Calculated properties

crystal; space group; case; method; remark; result; measured
TlAlPAs; P3m1; (112̄0) face, 4.1 Å slab; PBE0@PBE; -; theoretical smallest direct gap 3.311 eV; -
Sb₂Se₃ (diantimony triselenide); Pnma; -; r2SCAN+D3(BJ); doubtful; mean electron mass 0.55 electron masses; electron mass = 2.2 m_e
ordered In₀.₂Al₀.₈Sb; R3m; -; PBE; -; "lattice constant a 4.465 Å; lattice constant c 54.58 Å; density 4.397 g/cm³; mean distance to the nearest neighbour 2.707 Å; shortest distance between two atoms 2.683 Å"; -
HfVO₄; P2₁/c; (001) face, 15.3 Å slab; r2SCAN; -; theoretical band gap 0.17 eV; -
B3 aluminium antimonide; -; (110) face, 4.4 Å slab; PBE; -; theoretical band gap 1.43 eV; bulk AlSb (F-43m): band gap = 1.63 eV (300 K)
TaW; Cmm2; (010) face, 9.2 Å slab; LDA; doubtful: it includes the strain energy of another functional's geometry; surface energy 3.33 J/m²; -
FeCo4; Immm; (001) surface, 6.3 Å film; PBE; -; surface energy 2.42 J/m²; -
In2AlN3; Cmc21; (100) surface, 10.3 Å film; LDA; -; electron affinity 4.55 eV; -
YAl₃F₁₂; Im3̄m; -; PBE; -; volume 14.4 Å³ per atom; -
Ta2O5; C2/m; -; PBE; -; "lattice constant a 8.672 Å; lattice constant b 6.742 Å; lattice constant c 5.928 Å"; -
HfNbCrN3; P3m1; -; r2SCAN; -; theoretical smallest direct gap 0.436 eV; -
PbGeCl₄; C2/m; -; PBEsol; -; volume 25.1 Å³ per atom; -
Ba₂N (dibarium nitride); R3̄m; -; LDA; -; energy of formation -0.86 eV per atom; -
In2BP2As; I-4m2; (100) surface, 5.7 Å film; PBEsol; -; work function 4.84 eV; -
InGa₂As₃; P3m1; carbon incorporated on the arsenic sublattice (C_As) (site 5 of 6), 1-in-18 replacement; PBE; -; theoretical gap between filled and empty levels 0.000 eV; -
ordered Sn₀.₂Si₀.₈C; I4̄; neutral tin on the silicon site (Sn_Si), simulation box of 30 atoms; PBEsol; -; "mean outward shift of the defect site's first shell of neighbours 0.205 Å; largest shift of a host atom 0.215 Å"; -